Computed values

compound & space group & case & theory & lowest two-atom swap energy from a machine-learned potential (MLIP-relaxed cells, no DFT relaxation) [eV] & ΔE of the lowest-energy other atomic arrangement vs. the reference crystal by machine-learning force field (minimal cells, or any cell if clearly more stable than the reference, MLFF-relaxed and not DFT-relaxed) [meV/atom] \\
\hline
Hf6W3Mo2Re6Zn & No. 166 & pair: Re W & a learned potential & -0.14 & -8 \\